Computed values

ferrous orthotitanate (Fe₂TiO₄) in C2/c
functional: r2SCAN+U
Fe 3d orbital occupancy per atom: 6.2
band center ε_3d − E_VBM of occupied Fe states: -3.76 eV
Ti 3d orbital occupancy per atom: 1.9
band center ε_3d − E_VBM of occupied Ti states: -5.17 eV
O 2p orbital occupancy per atom: 5.1
band center ε_2p − E_VBM of occupied O states: -4.57 eV

GePtSm in Pnma
functional: r²SCAN
Ge 4p orbital occupancy per atom: 3.0
occupied Ge 4p band centre relative to E_F: -3.06 eV

Ba2Pd2In3 in C2/m
functional: r²SCAN
In 5p orbital occupancy per atom: 2.4
occupied In 5p band centre relative to E_F: -2.34 eV

Hf₃Ni₆P₅ in Pmmn
functional: r²SCAN
Hf 5d orbital occupancy per atom: 3.2
occupied Hf 5d band centre relative to E_F: -3.53 eV
Ni 3d orbital occupancy per atom: 8.8
occupied Ni 3d band centre relative to E_F: -2.70 eV
P 3p orbital occupancy per atom: 3.8
occupied P 3p band centre relative to E_F: -5.34 eV

CGeMn₂ in P6₃/mmc
functional: r²SCAN
C 2p orbital occupancy per atom: 3.4
occupied C 2p band centre relative to E_F: -5.26 eV

Co5Ni4Ir in P1
functional: r²SCAN
Co 3d orbital occupancy per atom: 7.7
occupied Co 3d band centre relative to E_F: -2.92 eV
Ni 3d orbital occupancy per atom: 8.8
occupied Ni 3d band centre relative to E_F: -2.41 eV
Ir 5d orbital occupancy per atom: 8.1
occupied Ir 5d band centre relative to E_F: -3.74 eV

Cs2PbGeO4 in Pmmn
functional: r²SCAN
Ge 4s orbital occupancy per atom: 0.5
band center ε_4s − E_VBM of occupied Ge states: -6.51 eV
Ge 4p orbital occupancy per atom: 1.0
band center ε_4p − E_VBM of occupied Ge states: -3.33 eV
O 2p orbital occupancy per atom: 5.1
band center ε_2p − E_VBM of occupied O states: -1.71 eV

LaMgAg4Al2 in R-3m
functional: r²SCAN
Al 3p orbital occupancy per atom: 2.8
occupied Al 3p band centre relative to E_F: -2.60 eV